DFT results

crystal  symmetry  system  method  remark  result
Pb2Sn4Te3Se3  C2/m  -  LDA  doubtful: it includes the strain energy of another functional's geometry  energy of mixing ΔE_mix (reference states: PbSn2Te3 and PbSn2Se3, both in space group Immm) 14.35 meV/atom
Mg2SeTe  I-42d  +0.75% biaxial strain in the (100) plane  evGW0@PBEsol  -  calculated E_gap 3.61 eV
Y3SbSe2  Immm  -  BEEF-vdW  doubtful: it includes the strain energy of another functional's geometry  formation energy -1.54 eV atom⁻¹
Sc2GeTe  P63/mmc  +3.6% uniaxial strain along [11-20], other dimensions held  LDA  -  mean density of states in a window of roughly ±0.2 eV centred on E_F 0.216 states/eV per atom
Lu2ZrInO (lutetium zirconium indium oxide)  P4/mmm  on the lattice of Y2ZrInO  GGA-PBEsol  -  ρλ along the c-axis 14.86 10⁻¹⁶ Ω m²
lithium niobate-type magnesium titanate  -  -  GGA-PBEsol  -  hole effective mass (harmonic mean over directions) 1.872 mₑ; shear modulus (VRH average) 84.05 GPa; VRH-averaged elastic modulus E 216.6 GPa; elastic modulus C11 318.5 GPa; elastic modulus C12 128.3 GPa
MgSe2  R-3m  +1.2% biaxial strain in the (0001) plane  AM05  without LO-TO splitting  highest phonon wavenumber at q = 0 (without LO–TO splitting) 274 cm⁻¹
Y-Au-Li compound Y4Au3Li  P4/mmm  -1.2% biaxial strain in the (001) plane  LDA  -  volume per atom 22.0 Å3/atom
stannite-type Cu2HgGeTe4  -  -  PET-OMAD-S (machine-learned potential)  without LO-TO splitting  highest phonon wavenumber at q = 0 (without LO–TO splitting) 216 cm⁻¹
Sc3InO (scandium indium oxide)  Pmmm  -  r²SCAN  -  room-temperature resistivity 29.8 μΩ cm
Y-Sc-Al compound YScAl4  F-43m  -  GGA-PBEsol  -  room-temperature resistivity 26.1 μΩ cm
Lu-Pb compound LuPb  Cmcm  on the lattice of ScPb  GGA-PBEsol  -  mean density of states in a window of roughly ±0.2 eV centred on E_F 0.501 states/eV per atom; avg. Fermi velocity v_F 5.219 10⁵ m/s
Ba-Cu-Sn compound BaCuSn3  I4mm  -1% biaxial strain in the (100) plane  HSE  -  calculated E_gap 0.00 eV
LaGaSe2 (lanthanum gallium selenide)  Pm  -  r²SCAN  -  effective mass of electrons 0.49 mₑ
hexagonal LiO  P63/mmc  -1.5% uniaxial strain along [11-20]  WC  -  strain energy E_s 0.843 meV/atom; tension-positive uniaxial stress -2.277 GPa
Mg-Zr-Au compound Mg3ZrAu4  Im-3m  -  optB88-vdW  -  volume per atom 18.6 Å3/atom